Simulation summary

Within DFT-PBEsol, DyMn2O6 [P-31m] (remark: not the ground state) is found to have an average DOS within approximately ±0.2 eV of the Fermi level of 1.411 states/eV per atom, a spin polarization ratio near the Fermi energy of -31.68 % and a maximum spin magnetic moment on a single atom of 4.992 μB.
ZrMoS4 [Cm] was studied in r²SCAN+D3(BJ)-ATM, where its average DOS within approximately ±0.2 eV of the Fermi level equals 0.540 states/eV per atom.
When Ga2O3 (R-3c) is measured, the band gap is 5.1 eV (α, corundum). Within r²SCAN+D4, alpha-Ga2O3 is found to have a calculated energy band gap of 3.56 eV.
HfTeHBr [R3m] was studied in rVV10, where its hole effective mass mh* harmonically averaged over directions equals 0.729 m_0.